crystal, space group, case, theory, remark, result
hexagonal Ti3Co2Ga3, "P-62m, hexagonal", -, HSE06, doubtful: it includes the strain energy of another functional's geometry, formation energy per atom -0.4 eV atom⁻¹
orthorhombic Ti5Sn, "Cmmm, orthorhombic", "(100) facet, 4.0 Å thin film", HSE06, -, work function φ 3.9 eV
rhombohedral Cd3Hg2Se5, "R3m, rhombohedral", "Cu_Cd defect (site 3 of 3), 8.33% Cu-doped", BLYP+D3, -, computed electronic gap between occupied and empty levels 0.000 eV
tetragonal Ba3MgAg2, "P4/mmm, tetragonal", "Cu_Ag defect, 1 out of 8", r2SCAN+SOC, -, density of electronic states g(E) within roughly 0.4 eV on either side of the Fermi level 0.865 states/eV per atom